DFT results

compound	symmetry	theory	result
Sr2CuZn	R3m	rVV10	elastic constant C13 12.84 GPa; elastic constant C33 29.10 GPa; elastic constant C44 7.59 GPa; Poisson's ratio (Hill average) 0.315; longitudinal speed of sound in a polycrystal 3.026 km/s; transverse speed of sound in a polycrystal 1.572 km/s
MgCd$_4$ZnS$_6$	P3m1	PBEsol	elastic constant C13 45.30 GPa; elastic constant C33 104.2 GPa; elastic constant C44 16.08 GPa; Poisson's ratio (Hill average) 0.363; longitudinal speed of sound in a polycrystal 4.486 km/s; transverse speed of sound in a polycrystal 2.079 km/s
CaAg$_2$Se$_2$	P$\bar{3}$m1	vdW-DF2	elastic constant C13 31.50 GPa; elastic constant C33 68.49 GPa; elastic constant C44 18.55 GPa; Poisson's ratio (Hill average) 0.321; longitudinal speed of sound in a polycrystal 3.576 km/s; transverse speed of sound in a polycrystal 1.835 km/s
SrAg$_2$Te$_2$	I4/mmm	PBEsol	elastic constant C13 34.11 GPa; elastic constant C33 95.19 GPa; elastic constant C44 8.50 GPa; Poisson's ratio (Hill average) 0.358; longitudinal speed of sound in a polycrystal 3.179 km/s; transverse speed of sound in a polycrystal 1.497 km/s
Ba2ZnO2ClBr	I4mm	GAM	elastic constant C13 19.73 GPa; elastic constant C33 34.98 GPa; elastic constant C44 13.46 GPa; Poisson's ratio (Hill average) 0.282; longitudinal speed of sound in a polycrystal 3.549 km/s; transverse speed of sound in a polycrystal 1.954 km/s
SrHfPd2	P4/mmm	PBEsol	elastic constant C13 51.71 GPa; elastic constant C33 135.5 GPa; elastic constant C44 26.57 GPa; Drude plasma energy (mean over directions) 4.432 eV; Drude plasma energy (in the basal plane) 4.734 eV; Drude plasma energy (along c) 3.755 eV
ScPt$_2$Ga	P4/mmm	HSE12	elastic constant C13 99.97 GPa; elastic constant C33 354.8 GPa; elastic constant C44 57.17 GPa; Poisson's ratio (Hill average) 0.341; longitudinal speed of sound in a polycrystal 4.399 km/s; transverse speed of sound in a polycrystal 2.160 km/s
BaLaTe$_2$	P4/mmm	PBEsol	elastic constant C13 8.18 GPa; elastic constant C33 120.5 GPa; elastic constant C44 12.50 GPa; Poisson's ratio (Hill average) 0.283; longitudinal speed of sound in a polycrystal 3.547 km/s; transverse speed of sound in a polycrystal 1.950 km/s
MgSnN$_2$	I$\bar{4}$2d	PBEsol	elastic constant C13 110.7 GPa; elastic constant C33 171.9 GPa; elastic constant C44 95.21 GPa; Poisson's ratio (Hill average) 0.300; longitudinal speed of sound in a polycrystal 6.370 km/s; transverse speed of sound in a polycrystal 3.403 km/s
MnFe$_2$Ru	I4/mmm	PBEsol	elastic constant C13 250.6 GPa; elastic constant C33 454.1 GPa; elastic constant C44 234.1 GPa; Poisson's ratio (Hill average) 0.280; longitudinal speed of sound in a polycrystal 7.284 km/s; transverse speed of sound in a polycrystal 4.030 km/s
HfTiMoAg	P4mm	PBEsol	elastic constant C13 112.7 GPa; elastic constant C33 168.3 GPa; elastic constant C44 43.16 GPa; Poisson's ratio (Hill average) 0.357; longitudinal speed of sound in a polycrystal 4.443 km/s; transverse speed of sound in a polycrystal 2.094 km/s
BaCdAsH	P4/nmm	HSE06	elastic constant C13 25.19 GPa; elastic constant C33 41.22 GPa; elastic constant C44 28.22 GPa; Poisson's ratio (Hill average) 0.233; longitudinal speed of sound in a polycrystal 3.515 km/s; transverse speed of sound in a polycrystal 2.075 km/s
PbCdSTe	R3m	LDA	elastic constant C13 10.76 GPa; elastic constant C33 34.31 GPa; elastic constant C44 16.16 GPa; Poisson's ratio (Hill average) 0.348; longitudinal speed of sound in a polycrystal 2.619 km/s; transverse speed of sound in a polycrystal 1.266 km/s
MgCdHgSe$_3$	P$\bar{4}$m2	PBEsol	elastic constant C13 44.04 GPa; elastic constant C33 58.16 GPa; elastic constant C44 21.57 GPa; Poisson's ratio (Hill average) 0.365; longitudinal speed of sound in a polycrystal 3.481 km/s; transverse speed of sound in a polycrystal 1.604 km/s
HfTi$_2$Pt$_4$P$_4$	I$\bar{4}$2m	PBEsol	elastic constant C13 129.1 GPa; elastic constant C33 174.4 GPa; elastic constant C44 56.48 GPa; Poisson's ratio (Hill average) 0.371; longitudinal speed of sound in a polycrystal 4.502 km/s; transverse speed of sound in a polycrystal 2.040 km/s
LiSrAs	P4/nmm	PBEsol	elastic constant C13 28.47 GPa; elastic constant C33 56.87 GPa; elastic constant C44 32.18 GPa; Poisson's ratio (Hill average) 0.210; longitudinal speed of sound in a polycrystal 4.502 km/s; transverse speed of sound in a polycrystal 2.727 km/s